Computed values

Compound & Space group & Theory & Remark & Highest optical phonon frequency at Γ [cm-1] \\
\hline
As1 Ba1 Bi1 Ca1 Cd1 & Cmc21 & PET-OMAD-S (machine-learned potential) & without LO-TO splitting & 213 \\
Fe3 Ge1 Sn1 & R-3m & DFT-PBEsol & without LO-TO splitting & 301 \\
Ca3 Fe1 N3 & Cmcm & DFT-PBEsol & without LO-TO splitting & 707 \\
Y2CuTe & Cmcm & DFT-PBEsol & without LO-TO splitting & 183 \\
Mg1 O8 Pt3 & R-3m & MACE-MPA-0+D3(BJ) (machine-learned potential) & without LO-TO splitting & 568 \\
Cu2 Ge1 Te4 Tl2 & Fmm2 & MACE-MPA-0 (machine-learned potential) & without LO-TO splitting & 195 \\
Co6 Ga5 Ge1 & Cmmm & DFT-r2SCAN & doubtful; without LO-TO splitting & 269 \\
As1 Cd1 P1 Pb1 & Cc & DFT-PBEsol & without LO-TO splitting & 291 \\
Co3PtPd & R3m & DFT-r2SCAN & without LO-TO splitting & 279 \\
Ba3CaMg2 & P4/mmm & DFT-PBEsol & without LO-TO splitting & 158 \\
Co1 Cu1 Sn4 & R-3m & DFT-PBEsol & without LO-TO splitting & 194 \\
Ag2 B1 In1 S4 & I-4 & DFT-PBEsol & without LO-TO splitting & 606 \\
Co3 Ni2 Pd1 & P4/mmm & PET-OMat-S (machine-learned potential) & without LO-TO splitting & 248 \\
Cd1 Te5 Zn4 & Cm & SevenNet-l3i5 (machine-learned potential) & without LO-TO splitting & 177 \\
Co2 Fe8 Si1 & C2/m & DFT-PBEsol & without LO-TO splitting & 339 \\
MgScPd4Ga2 & R-3m & SevenNet-0 (machine-learned potential) & without LO-TO splitting & 251 \\
Ba2 Bi2 Mg1 & Cmc21 & PET-MAD-S 1.6 (machine-learned potential) & without LO-TO splitting & 207 \\
Ag1 La1 Mg1 Y1 & P4mm & SevenNet-0 (machine-learned potential) & without LO-TO splitting & 154 \\
CaSn2Br6 & C2/m & rVV10 & without LO-TO splitting & 209 \\
Fe2 Ru2 V3 & R-3m & SevenNet-0 (machine-learned potential) & without LO-TO splitting & 308 \\
C3 Mo4 & R3m & DFT-PBEsol & without LO-TO splitting & 690 \\
Hf1 O8 Ti1 V2 & Cmmm & MACE-MPA-0 (machine-learned potential) & without LO-TO splitting & 726 \\
Au1 Cu3 & Pmmm & EAM (force field) & without LO-TO splitting & 243 \\
Ca1 Mg1 N3 Ta1 & P21/m & DFT-PBEsol & without LO-TO splitting & 718 \\